| Compound | Space group | Method | Magnetic moment [μB per atom] |
|---|---|---|---|
| CsBa3GeCl3 | Pm-3m, No. 221 | HSEsol | 0.00 |
| CoSiN2 | Pna2_1, No. 33 | r2SCAN | 0.00 |
| Fe3OsO8 | P-3m1, No. 164 | r2SCAN+U | 1.17 |
| NaRuO3 | Pnna, No. 52 | r2SCAN | 0.60 |